Computed values

With r²SCAN+rVV10, we obtain for a neutral Cu vacancy in Ir4Cu3O12 (Im-3) (38-atom cell) a density of electronic states g(E) within roughly 0.4 eV on either side of the Fermi level of 0.762 states/eV per atom.